Relaxed structures from a DFT study of Ag on Al's site in Ga3AlAs4 (P-43m)

They can include metastable forms and reference structures, such as a clean host or a free molecule. Learned potentials proposed many of the starting structures, and made any amorphous part.

A periodic cell (1 Ag, 11 Al, 48 As and 36 Ga atoms, charge -1, atomic moments summing to 0.6 μB), relaxed in r2SCAN:
96
Lattice="5.6712 11.3425 5.6712 5.6712 5.6712 -11.3425 -5.6712 11.3425 -5.6712" pbc="T T T"
Ga 2.813 17.026 -14.194
As 4.249 12.748 -12.76
As 1.398 15.584 -12.777
As 4.256 24.108 -12.747
Ga 2.82 14.175 -11.354
Al -0.008 17.004 -11.355
Al 5.667 11.327 -11.344
Ga 2.837 19.848 -11.339
As 4.255 9.91 -9.922
As 1.416 12.747 -9.925
As 7.087 12.746 -9.924
As -1.423 15.587 -9.932
As 4.255 15.579 -9.926
As 1.415 18.416 -9.929
As 4.257 21.264 -9.92
As 7.079 24.111 -9.921
Ga 5.699 8.505 -8.5
Ga 2.835 11.327 -8.51
Ga -0.018 14.157 -8.512
Ga 5.684 14.175 -8.495
Ga 2.835 17 -8.51
Ga -0.002 19.838 -8.508
Ga 5.676 19.843 -8.506
Ga 2.828 22.672 -8.493
Ga 8.493 22.683 -8.517
Ga 5.609 25.502 -8.502
As 4.25 7.07 -7.108
As 1.41 9.913 -7.089
As 7.088 9.941 -7.065
As -1.433 12.746 -7.089
As 4.254 12.746 -7.089
As 1.414 15.573 -7.099
As 7.108 15.582 -7.072
As 4.261 18.414 -7.092
As 1.411 21.251 -7.078
As 7.077 21.275 -7.089
As 4.24 24.068 -7.056
Ga 2.83 8.482 -5.686
Ag -5.66 11.335 -5.671
Al -0.013 11.333 -5.677
Al 5.651 11.329 -5.653
Ga 2.834 14.165 -5.674
Al 0.018 17.01 -5.688
Al 5.687 17.006 -5.672
Ga 2.845 19.838 -5.674
Ga 8.509 19.845 -5.695
Al 5.668 22.675 -5.666
Ga -2.82 14.191 -5.643
Ga 8.505 14.157 -5.612
As 1.411 7.078 -4.253
As -1.432 9.918 -4.263
As 4.239 9.899 -4.255
As 1.412 12.745 -4.255
As -1.386 15.621 -4.252
As 4.263 15.582 -4.263
As 1.433 18.404 -4.272
As 7.113 18.411 -4.256
As 4.281 21.246 -4.272
As 7.06 12.722 -4.237
As -4.219 12.82 -4.24
As 9.902 15.551 -4.234
Ga 5.68 19.83 -2.851
Ga 2.827 5.657 -2.835
Ga -0.012 8.504 -2.843
Ga 2.834 11.332 -2.834
Ga 0.002 14.177 -2.835
Ga 5.669 14.167 -2.827
Ga -2.823 17.016 -2.823
Ga 2.849 16.999 -2.843
Ga 8.511 16.953 -2.842
Ga 0.037 19.831 -2.834
Ga 2.837 22.642 -2.844
As 1.457 21.227 -1.462
As 1.416 4.242 -1.416
As 4.252 7.076 -1.419
As 1.416 9.91 -1.414
As 4.25 12.745 -1.407
As -1.412 12.751 -1.411
As 1.421 15.593 -1.415
As 7.069 15.584 -1.398
As 4.273 18.411 -1.431
Ga 2.844 8.501 0.011
Al -0.001 11.327 0.001
Al 5.672 11.334 0.014
Ga 2.836 14.175 0.004
Ga 8.487 14.161 0.007
Al 0.002 17.016 0.003
Al 5.669 17.012 -0.004
Ga 2.829 19.836 -0.034
As 4.264 9.914 1.432
As 1.414 12.746 1.414
As 7.083 12.747 1.434
As 4.246 15.62 1.395
Ga 5.643 14.192 2.822
Ga 2.856 11.348 2.858
As 4.246 12.811 4.22

A periodic cell (1 Ag, 5 Al, 24 As and 18 Ga atoms, charge -1, atomic moments summing to 0.6 μB), relaxed in r2SCAN:
48
Lattice="-5.6712 -5.6712 5.6712 -5.6712 5.6712 5.6712 -5.6712 0 -11.3425" pbc="T T T"
Ga -8.48 -0.053 -8.514
As -7.073 1.386 -7.09
Ga -8.538 -2.836 -5.668
Al -5.658 -0.008 -5.673
Ga -8.526 2.816 -5.723
As -7.084 -1.411 -4.251
As -9.939 1.422 -4.257
As -9.944 -4.18 -4.198
As -12.752 4.194 -4.194
Ga -11.362 -2.802 -2.809
Ga -5.66 -2.819 -2.827
Ga -8.509 0.018 -2.848
Ga -2.785 0.019 -2.832
Ga -11.399 2.777 -2.798
As -7.104 -4.244 -1.427
As -9.932 -1.375 -1.394
As -4.217 -1.423 -1.43
As -12.811 1.361 -1.378
As -7.074 1.425 -1.431
As -9.941 4.223 -1.417
Ga -8.506 -2.814 -0.002
Al -11.373 -0.002 0.033
Al -5.643 0.004 -0.048
Ga -8.501 2.837 -0.003
As -9.92 -4.247 1.411
As -12.796 -1.424 1.408
As -7.084 -1.369 1.379
As -9.942 1.425 1.414
As -4.202 1.373 1.368
As -7.065 4.235 1.41
Ga -11.352 -2.818 2.818
Ga -5.674 -2.798 2.793
Ga -14.223 0.003 2.824
Ga -8.507 0.021 2.833
Ga -5.6 2.791 2.793
As -7.071 -4.167 4.197
As -9.945 -1.389 4.237
As -7.067 1.423 4.238
As -4.249 4.199 4.208
As -4.266 -1.411 4.251
Ga -8.493 -2.83 5.626
Al -11.356 0.015 5.666
Al -5.67 -0.009 5.662
Ga -8.477 2.824 5.699
Ag -5.679 5.662 5.663
As -7.088 -1.413 7.065
As -9.934 1.399 7.088
Ga -8.535 -0.062 8.502

The host's own cell (Ga3AlAs4), relaxed in HSE06 with the lattice held:
{"group": "P-43m", "cell": {"a": 5.671}, "sites": [["Al", "1a", 0, 0, 0], ["As", "4e", 0.2496, 0.2496, 0.2496], ["Ga", "3c", 0, 0.5, 0.5]]}

A periodic cell (1 Ag, 5 Al, 24 As and 18 Ga atoms, charge +1, net moment 3 μB), relaxed in HSE06:
48
Lattice="-5.6712 -5.6712 5.6712 -5.6712 5.6712 5.6712 -5.6712 0 -11.3425" pbc="T T T"
As -7.092 1.41 -7.091
Ga -8.493 -2.819 -5.691
Al -5.674 -0.004 -5.671
Ga -8.503 2.822 -5.648
As -7.092 -1.411 -4.251
As -9.926 1.407 -4.254
As -9.869 -4.201 -4.194
Ga -2.868 -0.023 -2.856
Ga -11.369 -2.823 -2.824
Ga -5.684 -2.839 -2.84
Ga -8.507 0 -2.834
Ga -11.311 2.823 -2.825
Ga -5.682 2.831 -2.833
As -7.094 -4.244 -1.409
As -9.924 -1.412 -1.416
As -4.274 -1.419 -1.42
As -12.763 1.415 -1.415
As -7.094 1.418 -1.416
As -9.926 4.257 -1.411
Ga -8.516 -2.832 -0.001
Al -11.346 -0.003 0.005
Al -5.685 -0.001 -0.005
Ag -0.013 -0.006 0.005
Ga -8.518 2.824 -0.001
As -9.939 -4.244 1.409
As -12.757 -1.419 1.418
As -7.106 -1.411 1.414
As -9.938 1.419 1.418
As -4.264 1.414 1.416
As -7.105 4.254 1.41
As -1.494 -1.49 1.481
Ga -5.659 -2.819 2.819
Ga -8.528 -0.004 2.833
Ga -2.862 0.009 2.847
Ga -5.715 2.823 2.824
Ga -14.161 -0.023 2.853
As -7.157 -4.202 4.189
As -9.941 -1.415 4.249
As -4.202 4.195 4.195
As -4.268 -1.42 4.262
As -7.104 1.405 4.251
Ga -8.531 2.818 5.643
Ga -8.533 -2.823 5.685
Al -11.358 -0.006 5.67
Al -5.681 0.003 5.672
As -7.093 -1.419 7.082
As -9.943 1.409 7.091
Ga -8.496 0.017 8.492

A periodic cell (1 Ag, 5 Al, 24 As and 18 Ga atoms, net moment 2 μB), relaxed in HSE06:
48
Lattice="-5.6712 -5.6712 5.6712 -5.6712 5.6712 5.6712 -5.6712 0 -11.3425" pbc="T T T"
As -7.083 1.402 -7.096
Ga -8.486 -2.83 -5.692
Al -5.661 0 -5.681
Ga -8.49 2.842 -5.696
As -7.088 -1.402 -4.261
As -9.928 1.446 -4.269
As -9.86 -4.218 -4.222
Ga -11.354 -2.85 -2.851
Ga -14.13 -0.017 -2.877
Ga -8.516 0.018 -2.851
Ga -11.355 2.86 -2.85
Ga -5.677 -2.827 -2.841
Ga -2.858 -0.016 -2.844
As -15.497 -1.411 -1.481
As -7.09 -4.241 -1.414
As -9.926 -1.412 -1.428
As -4.27 -1.421 -1.416
As -12.752 1.414 -1.43
As -7.085 1.418 -1.419
As -9.92 4.253 -1.421
Ga -8.509 -2.821 -0.002
Al -11.344 0.005 -0.001
Al -5.674 0.002 0.002
Ga -8.506 2.833 -0.002
As -9.929 -4.242 1.411
As -12.747 -1.422 1.412
As -7.089 -1.416 1.431
As -9.927 1.419 1.417
As -4.264 1.414 1.425
As -7.093 4.255 1.421
As -1.521 -1.413 1.484
Ga -11.34 -2.826 2.837
Ga -14.157 -0.019 2.84
Ga -8.5 0.018 2.848
Ga -5.656 2.86 2.846
Ga -5.66 -2.855 2.851
Ga -2.886 -0.012 2.874
As -7.16 -4.219 4.228
As -9.931 -1.398 4.258
As -4.283 -1.422 4.285
As -7.085 1.447 4.265
Ga -8.533 -2.826 5.684
Al -11.356 0.003 5.68
Al -5.673 0.018 5.671
Ga -8.524 2.843 5.688
Ag -5.672 5.597 5.669
As -7.061 -1.423 7.055
As -9.93 1.402 7.095

A periodic cell (1 Ag, 5 Al, 24 As and 18 Ga atoms, charge -2), relaxed in HSE06:
48
Lattice="-5.6712 -5.6712 5.6712 -5.6712 5.6712 5.6712 -5.6712 0 -11.3425" pbc="T T T"
As -9.94 -1.425 -7.071
As -7.072 1.391 -7.12
Al -5.661 0.01 -5.697
Ga -8.503 2.818 -5.734
Ag -11.342 5.67 -5.67
Ga -8.514 -2.833 -5.622
As -7.064 -1.384 -4.251
As -9.933 1.429 -4.26
As -9.895 -4.218 -4.216
Ga -11.302 -2.832 -2.841
Ga -5.667 -2.813 -2.819
Ga -14.182 -0.062 -2.823
Ga -8.516 0.018 -2.845
Ga -2.825 0.047 -2.843
Ga -11.405 2.817 -2.827
As -7.078 -4.24 -1.391
As -9.934 -1.377 -1.395
As -4.229 -1.414 -1.417
As -12.783 1.393 -1.384
As -7.085 1.433 -1.427
As -9.929 4.247 -1.43
Ga -8.508 -2.805 -0.001
Al -11.362 0.01 0.029
Al -5.657 0.01 -0.03
Ga -8.51 2.851 -0.002
As -9.937 -4.238 1.391
As -12.786 -1.415 1.416
As -7.082 -1.377 1.394
As -9.932 1.433 1.425
As -4.232 1.394 1.381
As -7.088 4.245 1.427
Ga -11.35 -2.813 2.817
Ga -5.713 -2.832 2.839
Ga -2.835 -0.062 2.82
Ga -14.19 0.048 2.838
Ga -8.502 0.018 2.842
Ga -5.611 2.817 2.824
As -7.117 -4.221 4.213
As -4.23 4.211 4.224
As -9.951 -1.385 4.25
As -7.083 1.429 4.257
Ga -8.498 -2.835 5.616
Al -11.355 0.009 5.697
Al -5.673 -0.007 5.671
Ga -8.513 2.819 5.729
As -7.075 -1.427 7.07
As -9.943 1.392 7.118
As -7.116 4.209 7.117

A periodic cell (1 Ag, 5 Al, 24 As and 18 Ga atoms, charge -1, net moment 1 μB), relaxed in HSE06:
48
Lattice="-5.6712 -5.6712 5.6712 -5.6712 5.6712 5.6712 -5.6712 0 -11.3425" pbc="T T T"
As -7.143 -1.389 -9.843
As -7.111 1.41 -7.099
Al -11.34 0.007 -5.671
Al -5.685 0.003 -5.703
Ga -8.508 2.866 -5.702
Ga -8.522 -2.872 -5.65
As -7.091 -1.41 -4.266
As -9.932 1.45 -4.264
As -9.853 -4.282 -4.172
Ga -11.332 -2.871 -2.851
Ga -14.124 -0.033 -2.875
Ga -8.521 0.014 -2.855
Ga -2.877 0.026 -2.881
Ga -5.672 -2.819 -2.826
Ga -11.372 2.856 -2.831
As -15.525 -1.385 -1.47
As -7.058 -4.241 -1.378
As -9.937 -1.404 -1.423
As -4.253 -1.403 -1.424
As -12.757 1.405 -1.415
As -7.093 1.424 -1.43
As -9.915 4.252 -1.412
Ga -8.513 -2.816 -0.005
Al -11.343 0.008 0.013
Al -5.672 0.014 -0.013
Ga -8.503 2.841 0.005
As -9.962 -4.241 1.375
As -12.755 -1.413 1.425
As -7.093 -1.391 1.407
As -9.925 1.425 1.429
As -4.261 1.415 1.417
As -7.091 4.26 1.424
Ga -5.715 -2.859 2.838
Ga -11.338 -2.822 2.831
Ga -5.643 2.867 2.849
Ga -14.132 0.004 2.886
Ga -8.498 0.021 2.856
Ga -2.894 -0.033 2.872
As -7.161 -4.265 4.178
As -4.298 -1.452 4.289
As -9.931 -1.399 4.264
As -7.081 1.452 4.272
Ga -8.505 -2.866 5.633
Ag -5.672 -5.656 5.66
Al -11.328 0.009 5.703
Ga -8.497 2.875 5.713
As -7.056 -1.45 7.043
As -9.91 1.418 7.107

A periodic cell (1 Ag, 5 Al, 24 As and 18 Ga atoms, charge +2, net moment 2 μB), relaxed in HSE06:
48
Lattice="-5.6712 -5.6712 5.6712 -5.6712 5.6712 5.6712 -5.6712 0 -11.3425" pbc="T T T"
As -7.166 -1.453 -9.783
As -7.1 1.426 -7.071
Ga -8.496 -2.838 -5.733
Al -5.685 -0.011 -5.668
Ga -8.485 2.846 -5.619
As -7.104 -1.441 -4.254
As -9.919 1.417 -4.258
As -4.28 1.42 -4.276
As -9.838 -4.23 -4.16
Ga -2.882 -0.03 -2.88
Ga -14.118 0.052 -2.89
Ga -11.393 -2.835 -2.83
Ga -8.505 -0.007 -2.848
Ga -11.268 2.836 -2.811
Ga -5.665 2.821 -2.827
As -15.472 -1.436 -1.488
As -7.088 -4.247 -1.415
As -9.913 -1.429 -1.43
As -4.276 -1.41 -1.424
As -12.737 1.418 -1.429
As -7.093 1.407 -1.426
As -9.915 4.255 -1.38
Ga -8.513 -2.847 -0.002
Al -11.322 -0.003 0.001
Al -5.686 0.007 -0.003
Ag -0.022 -0.005 -0.014
Ga -8.497 2.813 0.008
As -12.723 -1.414 1.422
As -7.106 -1.41 1.401
As -9.922 1.412 1.417
As -4.268 1.433 1.421
As -7.095 4.271 1.405
Ga -5.655 -2.81 2.8
Ga -8.511 0 2.836
Ga -11.341 2.823 2.829
Ga -5.723 2.861 2.836
Ga -14.134 -0.073 2.877
Ga -2.889 0.055 2.889
As -7.183 -4.181 4.159
As -9.935 -1.406 4.246
As -4.289 -1.424 4.269
As -7.094 1.429 4.258
Ga -8.501 2.868 5.635
Ga -8.542 -2.811 5.686
Al -11.338 0 5.666
Al -5.675 0.026 5.669
As -7.074 -1.422 7.056
As -9.928 1.432 7.08

A periodic cell (1 Ag, 5 Al, 24 As and 18 Ga atoms, charge +4), relaxed in HSE06:
48
Lattice="-5.6712 -5.6712 5.6712 -5.6712 5.6712 5.6712 -5.6712 0 -11.3425" pbc="T T T"
As -7.099 1.42 -7.071
Ga -8.469 -2.812 -5.733
Al -5.684 -0.015 -5.65
Ga -8.5 2.836 -5.598
As -9.922 1.403 -4.25
As -9.827 -4.206 -4.176
As -7.102 -1.425 -4.238
Ga -2.899 -0.07 -2.876
Ga -11.4 -2.83 -2.822
Ga -8.501 -0.011 -2.829
Ga -5.681 2.806 -2.822
Ga -11.249 2.852 -2.831
As -15.515 -1.456 -1.489
As -7.088 -4.239 -1.42
As -9.902 -1.435 -1.424
As -4.309 -1.406 -1.415
As -12.745 1.43 -1.44
As -7.097 1.409 -1.408
As -9.921 4.274 -1.386
Ga -8.515 -2.863 -0.003
Al -11.323 -0.007 -0.015
Al -5.711 -0.005 0.017
Ag -0.016 0.01 0.011
Ga -8.513 2.808 -0.004
As -9.946 -4.24 1.411
As -12.722 -1.41 1.413
As -7.124 -1.438 1.426
As -9.926 1.414 1.41
As -4.285 1.428 1.443
As -7.108 4.277 1.389
As -1.535 -1.481 1.504
Ga -5.629 -2.829 2.815
Ga -8.528 -0.016 2.827
Ga -11.352 2.808 2.817
Ga -5.777 2.854 2.829
Ga -14.13 -0.076 2.87
Ga -2.887 0.057 2.876
As -7.199 -4.208 4.175
As -9.933 -1.425 4.232
As -7.107 1.403 4.248
As -4.279 -1.427 4.268
Al -11.348 -0.015 5.644
Ga -8.532 2.835 5.589
Ga -8.558 -2.816 5.723
Al -5.683 0.019 5.675
As -7.089 -1.425 7.08
As -9.937 1.418 7.074
Ga -8.471 0.066 8.465

A periodic cell (1 Ag, 5 Al, 24 As and 18 Ga atoms, charge +3, net moment 1 μB), relaxed in HSE06:
48
Lattice="-5.6712 -5.6712 5.6712 -5.6712 5.6712 5.6712 -5.6712 0 -11.3425" pbc="T T T"
Ga -8.569 0.065 -8.438
As -9.953 -1.413 -7.059
As -7.084 1.434 -7.065
Ga -8.473 -2.818 -5.727
Al -11.34 0.04 -5.667
Al -5.669 -0.005 -5.655
Ag -11.343 5.633 -5.665
Ga -8.486 2.857 -5.62
As -12.729 -1.412 -4.28
As -9.915 1.437 -4.255
As -9.832 -4.198 -4.178
As -7.097 -1.416 -4.246
Ga -2.875 -0.06 -2.865
Ga -11.384 -2.828 -2.826
Ga -8.5 0.008 -2.839
Ga -5.668 2.828 -2.819
Ga -11.27 2.871 -2.837
As -15.473 -1.408 -1.507
As -7.083 -4.231 -1.419
As -9.902 -1.418 -1.423
As -4.294 -1.406 -1.419
As -12.738 1.439 -1.442
As -7.082 1.413 -1.407
As -9.912 4.273 -1.389
Ga -8.506 -2.842 0.001
Al -11.325 0.01 -0.01
Al -5.686 0.005 0.018
Ga -8.502 2.817 -0.001
As -9.93 -4.234 1.421
As -12.716 -1.404 1.42
As -7.106 -1.425 1.434
As -9.919 1.418 1.413
As -4.274 1.44 1.444
As -7.094 4.275 1.395
As -1.545 -1.418 1.525
Ga -5.621 -2.833 2.831
Ga -8.508 0.007 2.843
Ga -11.342 2.827 2.82
Ga -5.733 2.871 2.836
Ga -14.133 -0.063 2.866
As -7.184 -4.199 4.191
As -9.918 -1.409 4.247
As -7.09 1.438 4.258
Ga -8.516 2.859 5.619
Ga -8.539 -2.813 5.722
Al -11.341 -0.001 5.657
As -9.922 1.432 7.073
Ga -8.437 0.06 8.439

A periodic cell (1 Ag, 5 Al, 24 As and 18 Ga atoms), relaxed in HSE06:
48
Lattice="-5.6712 -5.6712 5.6712 -5.6712 5.6712 5.6712 -5.6712 0 -11.3425" pbc="T T T"
As -7.14 1.426 -7.083
Ga -8.531 -2.907 -5.665
Al -5.723 -0.009 -5.693
Ga -8.524 2.907 -5.676
As -7.124 -1.436 -4.267
As -4.312 1.422 -4.301
As -9.948 1.465 -4.272
As -9.841 -4.34 -4.151
Ga -14.077 -0.008 -2.918
Ga -8.533 0.014 -2.865
Ga -2.925 -0.019 -2.927
Ga -11.334 -2.899 -2.846
Ga -5.695 -2.838 -2.834
Ga -11.35 2.899 -2.844
As -9.932 -1.423 -1.435
As -4.286 -1.405 -1.438
As -12.74 1.42 -1.438
As -7.102 1.407 -1.432
As -9.922 4.256 -1.393
Ga -8.52 -2.829 0
Al -11.336 0 0
Al -5.697 -0.002 0.002
Ga -8.518 2.808 -0.001
As -12.745 -1.408 1.435
As -7.101 -1.427 1.436
As -9.93 1.407 1.436
As -4.293 1.422 1.434
As -7.109 4.257 1.391
As -1.53 -1.337 1.522
Ga -5.694 -2.904 2.841
Ga -11.34 -2.833 2.839
Ga -5.681 2.902 2.839
Ga -14.105 -0.023 2.923
Ga -8.496 0.015 2.864
Ga -2.951 0.002 2.916
As -7.192 -4.339 4.153
As -4.319 -1.478 4.302
As -9.908 -1.43 4.268
As -12.727 1.422 4.304
As -7.081 1.467 4.272
Ga -8.501 -2.902 5.656
Al -11.31 -0.004 5.693
Al -5.679 0.016 5.67
Ga -8.504 2.909 5.671
Ag -5.681 5.655 5.672
As -7.039 -1.477 7.033
As -9.885 1.425 7.085
As -9.832 -1.336 9.826

A periodic cell (1 Ag, 5 Al, 24 As and 18 Ga atoms, charge +1, net moment 1 μB), relaxed in HSE06:
48
Lattice="-5.6712 -5.6712 5.6712 -5.6712 5.6712 5.6712 -5.6712 0 -11.3425" pbc="T T T"
As -7.104 1.427 -7.07
Ga -8.506 -2.859 -5.693
Al -5.688 -0.003 -5.67
Ga -8.5 2.892 -5.669
As -7.11 -1.423 -4.26
As -4.275 1.428 -4.263
As -9.933 1.47 -4.269
As -9.871 -4.27 -4.193
Ga -14.079 0.021 -2.929
Ga -8.524 0.017 -2.857
Ga -2.886 -0.039 -2.878
Ga -11.363 -2.86 -2.837
Ga -5.685 -2.838 -2.844
Ga -5.671 2.836 -2.824
Ga -11.328 2.892 -2.839
As -15.467 -1.352 -1.529
As -7.08 -4.242 -1.401
As -9.924 -1.418 -1.429
As -4.292 -1.408 -1.426
As -12.745 1.429 -1.438
As -7.096 1.408 -1.419
As -9.92 4.263 -1.393
Ga -8.514 -2.829 0.002
Al -11.336 0.008 -0.003
Al -5.693 0.001 0.01
Ga -8.51 2.818 0.002
As -12.736 -1.406 1.428
As -7.102 -1.424 1.441
As -9.925 1.411 1.425
As -4.287 1.428 1.436
As -7.098 4.264 1.4
As -1.575 -1.367 1.552
Ga -5.659 -2.865 2.845
Ga -5.684 2.895 2.84
Ga -14.137 -0.037 2.88
Ga -8.501 0.018 2.862
Ga -2.945 0.041 2.934
As -7.168 -4.268 4.205
As -9.917 -1.418 4.264
As -4.31 -1.441 4.307
As -7.082 1.47 4.267
Ga -8.522 -2.852 5.697
Al -11.334 0.003 5.676
Al -5.674 0.042 5.673
Ga -8.521 2.887 5.661
Ag -5.684 5.515 5.679
As -7.036 -1.44 7.036
As -9.913 1.426 7.084

The host's own cell (Ga3AlAs4), relaxed in DD-RSH-CAM with the lattice held:
{"group": "P-43m", "cell": {"a": 5.671}, "sites": [["Al", "1a", 0, 0, 0], ["As", "4e", 0.2491, 0.2491, 0.2491], ["Ga", "3c", 0, 0.5, 0.5]]}

A periodic cell (1 Ag, 5 Al, 24 As and 18 Ga atoms, charge +1, net moment 3 μB), relaxed in DD-RSH-CAM:
48
Lattice="-5.6712 -5.6712 5.6712 -5.6712 5.6712 5.6712 -5.6712 0 -11.3425" pbc="T T T"
As -7.084 1.407 -7.088
Ga -8.488 -2.813 -5.695
Al -5.672 -0.003 -5.672
Ga -8.498 2.818 -5.645
As -7.083 -1.407 -4.254
As -9.931 1.404 -4.256
As -4.271 1.421 -4.266
As -9.86 -4.186 -4.186
Ga -2.868 -0.024 -2.857
Ga -11.37 -2.815 -2.819
Ga -8.51 -0.006 -2.836
Ga -11.311 2.819 -2.818
Ga -5.679 2.828 -2.832
As -7.089 -4.251 -1.407
As -9.929 -1.406 -1.404
As -4.279 -1.415 -1.417
As -12.762 1.407 -1.41
As -7.094 1.411 -1.419
As -9.928 4.258 -1.406
Ga -8.515 -2.838 -0.002
Al -11.347 -0.001 0.01
Al -5.687 0.001 -0.009
Ag -0.014 -0.005 0.006
Ga -8.516 2.82 -0.002
As -12.753 -1.418 1.417
As -7.101 -1.409 1.404
As -9.936 1.412 1.418
As -4.268 1.407 1.41
As -7.104 4.258 1.405
As -1.505 -1.499 1.494
Ga -5.658 -2.815 2.815
Ga -8.521 -0.006 2.833
Ga -11.353 2.829 2.831
Ga -5.719 2.82 2.817
Ga -14.162 -0.025 2.854
Ga -2.865 0.015 2.854
As -7.169 -4.186 4.183
As -4.194 4.183 4.185
As -9.948 -1.406 4.251
As -4.275 -1.416 4.267
As -7.099 1.403 4.254
Ga -8.533 2.817 5.639
Ga -8.541 -2.814 5.69
Al -11.36 -0.005 5.671
Al -5.681 0.005 5.672
As -7.087 -1.415 7.077
As -9.946 1.406 7.086
Ga -8.495 0.019 8.487

A periodic cell (1 Ag, 5 Al, 24 As and 18 Ga atoms, net moment 2 μB), relaxed in DD-RSH-CAM:
48
Lattice="-5.6712 -5.6712 5.6712 -5.6712 5.6712 5.6712 -5.6712 0 -11.3425" pbc="T T T"
As -7.075 1.391 -7.092
Ga -8.479 -2.824 -5.699
Al -5.654 -0.003 -5.682
Ga -8.487 2.84 -5.704
As -7.079 -1.399 -4.265
As -9.928 1.449 -4.271
As -9.85 -4.201 -4.212
Ga -14.121 -0.016 -2.881
Ga -8.517 0.015 -2.854
Ga -11.359 2.862 -2.851
Ga -11.356 -2.842 -2.839
Ga -5.678 -2.834 -2.842
Ga -2.856 -0.022 -2.845
As -15.49 -1.406 -1.483
As -7.09 -4.248 -1.411
As -9.928 -1.404 -1.419
As -4.27 -1.425 -1.416
As -12.744 1.407 -1.425
As -7.085 1.41 -1.419
As -9.922 4.249 -1.417
Ga -8.509 -2.823 -0.002
Al -11.345 0.003 0.006
Al -5.673 -0.001 -0.006
Ga -8.506 2.827 -0.001
As -9.928 -4.25 1.408
As -12.746 -1.425 1.411
As -7.088 -1.409 1.42
As -9.928 1.41 1.418
As -4.275 1.408 1.417
As -7.091 4.251 1.417
As -1.53 -1.41 1.49
Ga -11.339 -2.833 2.838
Ga -5.658 -2.847 2.84
Ga -14.16 -0.025 2.841
Ga -5.649 2.864 2.848
Ga -8.498 0.015 2.852
Ga -2.895 -0.006 2.878
As -7.17 -4.203 4.218
As -9.942 -1.394 4.262
As -4.294 -1.419 4.291
As -7.083 1.45 4.265
Ga -8.54 -2.819 5.69
Al -11.363 0.003 5.682
Al -5.672 0.028 5.67
Ga -8.526 2.84 5.694
Ag -5.673 5.605 5.67
As -7.049 -1.421 7.046
As -9.937 1.392 7.093

A periodic cell (1 Ag, 5 Al, 24 As and 18 Ga atoms, charge -2), relaxed in DD-RSH-CAM:
48
Lattice="-5.6712 -5.6712 5.6712 -5.6712 5.6712 5.6712 -5.6712 0 -11.3425" pbc="T T T"
As -7.066 1.381 -7.125
Al -5.653 0.005 -5.71
Ga -8.501 2.813 -5.742
Ga -8.511 -2.827 -5.623
As -7.056 -1.372 -4.261
As -9.937 1.437 -4.262
As -9.889 -4.208 -4.213
As -12.788 4.203 -4.223
Ga -11.299 -2.826 -2.837
Ga -5.671 -2.811 -2.821
Ga -14.177 -0.071 -2.827
Ga -8.521 0.016 -2.848
Ga -2.832 0.057 -2.843
Ga -11.414 2.809 -2.82
As -7.07 -4.241 -1.38
As -9.943 -1.366 -1.384
As -4.223 -1.419 -1.419
As -12.785 1.378 -1.373
As -7.086 1.43 -1.431
As -9.924 4.243 -1.442
Ga -8.508 -2.8 -0.001
Al -11.365 0.008 0.044
Al -5.652 0.009 -0.045
Ga -8.509 2.849 -0.002
As -9.946 -4.241 1.38
As -12.794 -1.42 1.417
As -7.074 -1.364 1.382
As -9.931 1.431 1.429
As -4.23 1.379 1.372
As -7.093 4.242 1.439
Ga -11.346 -2.811 2.819
Ga -5.714 -2.825 2.832
Ga -2.839 -0.072 2.824
Ga -8.496 0.016 2.846
Ga -14.182 0.057 2.84
Ga -5.602 2.81 2.818
As -7.121 -4.209 4.209
As -4.229 4.207 4.222
As -9.958 -1.374 4.26
As -4.28 -1.423 4.279
As -7.078 1.436 4.26
Ga -8.503 -2.83 5.617
Ag -5.672 -5.667 5.672
Al -11.363 0.004 5.709
Al -5.673 0.001 5.671
Ga -8.515 2.813 5.736
As -7.065 -1.425 7.061
As -9.948 1.381 7.122

A periodic cell (1 Ag, 5 Al, 24 As and 18 Ga atoms, charge -1, net moment 1 μB), relaxed in DD-RSH-CAM:
48
Lattice="-5.6712 -5.6712 5.6712 -5.6712 5.6712 5.6712 -5.6712 0 -11.3425" pbc="T T T"
As -7.151 -1.396 -9.841
As -7.103 1.401 -7.099
Ga -8.519 -2.868 -5.654
Al -5.689 -0.001 -5.699
Ga -8.502 2.861 -5.702
As -7.09 -1.408 -4.266
As -4.295 1.427 -4.303
As -9.941 1.451 -4.27
As -9.848 -4.274 -4.166
Ga -14.119 -0.032 -2.877
Ga -8.522 0.018 -2.86
Ga -2.879 0.025 -2.887
Ga -11.327 -2.864 -2.842
Ga -5.674 -2.82 -2.826
Ga -11.372 2.855 -2.827
As -15.517 -1.396 -1.476
As -7.057 -4.239 -1.37
As -9.934 -1.394 -1.418
As -4.252 -1.403 -1.422
As -12.75 1.398 -1.405
As -7.086 1.42 -1.431
As -9.92 4.251 -1.404
Ga -8.513 -2.809 0
Al -11.34 0.006 0.019
Al -5.672 0.012 -0.017
Ga -8.502 2.831 0.004
As -12.757 -1.407 1.424
As -7.084 -1.385 1.405
As -9.927 1.42 1.432
As -4.262 1.409 1.404
As -7.092 4.259 1.416
Ga -5.716 -2.859 2.837
Ga -11.339 -2.821 2.828
Ga -5.638 2.866 2.838
Ga -14.131 0.006 2.894
Ga -8.494 0.019 2.858
Ga -2.901 -0.029 2.876
As -7.165 -4.266 4.179
As -9.941 -1.392 4.265
As -4.306 -1.449 4.293
As -7.075 1.455 4.27
Ga -8.507 -2.858 5.629
Ag -5.674 -5.66 5.667
Al -11.332 0.011 5.705
Al -5.674 0.011 5.672
Ga -8.501 2.87 5.709
As -7.05 -1.449 7.042
As -9.916 1.413 7.106
